Computed values

DFT (r2SCAN) gives a sheet of monoclinic WNb₂S₄Se₂ (Cm, monoclinic) (1 layer) a density of states within about 0.2 eV of the Fermi level of 0.639 states/eV per atom.

GAM gives the (101̄1) face of rhombohedral Co₆Ru (R3̄, rhombohedral) (8.3 Å film) a calculated band gap of 0.0 eV.

DFT (LDA) predicts that HfZr2Ru3Co3Al3 (Imm2) (remark: doubtful: it includes the strain energy of another functional's geometry) has an energy of mixing from HfRuCoAl and ZrRuCoAl in the F-43m structure of 0.380 meV/atom.

DFT (LDA) predicts that iron-site zirconium in linzhiite (iron disilicide) (1 in 8) has a density of states within about 0.4 eV of the Fermi level of 0.565 states/eV per atom, a spin polarisation near the Fermi level of 4.04 %, a net spin moment of the cell of 1.669 μB and a largest spin moment on one atom of 0.244 μB.

DFT (PBEsol) gives triclinic CuPtRhTi (P1̄, triclinic) a volume of 14 Å³ per atom.

mTASK gives Hf substituting for Mo (site 2 of 2) in β′-MoO3 (P21/c) (1 in 8) (remark: doubtful) a calculated widest gap near the Fermi level of 1.520 eV. Experimentally, undoped MoO3 (Pnma) has a band gap of 2.9 eV (direct).

M06-SX predicts that a neutral barium interstitial in hexagonal Ga₃Ba₂Si (P6̄m2, hexagonal) (24-atom cell) has a density of states within about 0.4 eV of the Fermi level of 0.320 states/eV per atom.

HISS predicts that the (010) face of monoclinic Al₂Ga₂InSb₅ (Cm, monoclinic) (4.4 Å film) has an electron affinity of 3.6 eV.

DFT (r2SCAN) gives tetragonal SnPtSc₂ (P4/mmm, tetragonal) a formation energy of -0.9 eV per atom.

DFT (PBEsol) predicts that Si substituting for P in SnPS3 (P21/c) (1 in 8) has a calculated widest gap near the Fermi level of 1.391 eV and a calculated gap between filled and empty levels of 0.000 eV.

DFT (LDA) predicts that the (010) surface of Mg3Se2Te (Cc) (6.5 Å film) has a calculated smallest direct gap of 2.442 eV.

hybrid DFT (HSE06) predicts that trigonal BiPd₂Te₃ (P3̄m1, trigonal) has a density of states within about 0.4 eV of the Fermi level of 0.406 states/eV per atom.

EV93 predicts that the (010) face of monoclinic GaCd₂CuS₄ (Cm, monoclinic) (9.7 Å film) has an ionization energy of 4.5 eV.

r2SCAN+SOC predicts that trigonal Ag₃CaSr₂ (P3̄m1, trigonal) (remark: doubtful: it includes the strain energy of another functional's geometry) has a formation energy of -0.2 eV per atom.

hybrid DFT (HSE06) gives tetragonal V₂ZrB₂ (I4/mmm, tetragonal) a density of states within about 0.4 eV of the Fermi level of 0.375 states/eV per atom.

DFT (LDA) predicts that a sheet of Hf3ZrTiSe10 (Cm) (1 layer) (remark: doubtful: the gap is so narrow that the bands may be crossed or inverted) has a calculated band gap of 0.1 eV.

DFT (r2SCAN) gives titanium-site tantalum in C40 titanium disilicide (11.1% Ta) a density of states within about 0.4 eV of the Fermi level of 0.354 states/eV per atom.

r2SCAN+D4 predicts that the (010) face of monoclinic Cd₃SSeTe (Cc, monoclinic) (11.3 Å film) has an ionization energy of 5.8 eV.

DFT (LDA) gives the (112̄0) face of theta-tantalum nitride (8.8 Å film) a density of states within about 0.2 eV of the Fermi level of 0.522 states/eV per atom.

DFT (r2SCAN) gives zirconium-site hafnium (site 2 of 2) in hexagonal AuZr₄C₂As (P6̄m2, hexagonal) (1 in 16) a density of states within about 0.4 eV of the Fermi level of 0.476 states/eV per atom.

DFT (PBEsol) gives orthorhombic Cu₃GeO₄ (Pmn2₁, orthorhombic) a formation energy of -0.8 eV per atom.

r2SCAN+D3(BJ)-ATM gives carbon-site boron (next to 2 Si and 2 Ti) in tetragonal Ti₂Si₃C₅ (I4̄m2, tetragonal) (1 in 25) a net spin moment of the cell of 1 μB and a largest spin moment on one atom of 0.296 μB.

DFT (LDA) gives orthorhombic Al₂GaAg₃ (Pmmn, orthorhombic) (remark: doubtful: it includes the strain energy of another functional's geometry) a formation energy of -0.1 eV per atom.

DFT (r2SCAN) predicts that a neutral chlorine interstitial in trigonal RbGeVCl₆ (P312, trigonal) (27-atom cell) has a net spin moment of the cell of 5 μB and a largest spin moment on one atom of 1.689 μB.